Computed values

When Mg₂ZnO₃ (space group I4/mmm, #139) (+1.6% axial strain along [001] at fixed cross-section) is calculated with GLLB-SC, the theoretical energy band gap is 4.33 eV.

We ran HLE17 on ScGaN₂ (space group P3m1, #156) and found that its theoretical energy band gap is 2.68 eV.

We ran DFT-HSE06 on Pb₅Ge₂Si₃ (space group R3m, #160) and found that its theoretical energy band gap is 0.00 eV.

We ran DFT-HSE06 on Na₂ZnSnSe₃S (space group Cm, #8) and found that its theoretical energy band gap is 1.70 eV.